| compound | symmetry | system | method | minimum optical phonon frequency ω_min at the Γ point (imaginary modes negative) [cm⁻¹] |
|---|---|---|---|---|
| Ag₂HgSiSe₄ | I4̄2m | +2.25% shear strain between [110] and [001] | PBEsol | 17.88 |